1. KNa2CoF6 (Fm-3m): GGA-PBEsol (remark: doubtful: the cell and its end members may not have kept one structure) formation energy referenced to the Fm-3m phases of K3CoF6 and Na3CoF6 111.7 meV per atom
2. K2NaCoF6 (F-43m): PBE+U (remark: doubtful: it includes the strain energy of another functional's geometry) formation energy referenced to the Fm-3m phases of K3CoF6 and Na3CoF6 55.15 meV per atom